[HSE06-D3(BJ)//r²SCAN+rVV10 with a ωB97M-V cluster correction] α-cristobalite SiO2(101) slab terminated by 4.9 single Si–OH groups per nm² of surface, etch step (*O)3Si(CH3) + CF3(g) → (*O)3Si(CH2•) + CHF3(g) (CF3• taking H), 1.63 nm² surface cell (remark: not checked against measurements): pre-reaction adsorption energy (negative = favorable) = -0.20 eV, reaction energy from separated reactants to separated products = -0.16 eV, reaction energy before product desorption (relative to isolated reactants) = -0.41 eV, desorption energy of the gas-phase product = 0.25 eV
[RPBE//r²SCAN+rVV10] H-terminated Ge(111), reaction GeH4(g) + H* → GeH3* + H2(g) (exchange with a surface group; the molecule's Ge atom gives one of its own H atoms to the leaving group, and takes the surface's) at a surface Ge atom, 1.25 nm² surface cell (remark: not checked against measurements): adsorption energy prior to reaction, negative for binding = 0.08 eV, reaction energy from separated reactants to separated products = -0.20 eV, energy of the adsorbed products relative to the separated reactants, before desorption = -0.19 eV, E_des of the gaseous product = -0.01 eV